crystal; symmetry; case; theory; remark; result; observed
LaLi2; P6/mmm; -; PBEsol; -; min. optical phonon freq. at Γ (imag. as negative) 132.3 cm^-1; -
CoFe; R-3m; -; PBEsol; doubtful; "DOS near E_F (about ±0.2 eV) 1.340 states/eV per atom; spin polarization P close to the Fermi level -22.06 %"; -
rhombohedral WS2; -; P = 1.5 GPa; GFN1-xTB (tight binding); -; calculated E_g^dir 2.093 eV; WS2 (3R, R3m) at ambient pressure: smallest direct gap 2.06 eV (77 K, A exciton transition energy, exciton binding not added)
rorisite (CaFCl); P4/nmm; at 2.5 GPa; GW (G₀W₀@PBE); -; calculated E_g^dir 8.908 eV; -